First-principles data

OFR2 predicts that a neutral Mo antisite on the Al site (next to 8 Al, 2 Nb and 2 Ti) in Al₁₂Mo₂NbTi (I4/mmm) (32-atom host supercell, chemical potentials taken from the elemental phases) (remark: doubtful: it includes the strain energy of another functional's geometry) has a defect formation energy of 1.54 eV.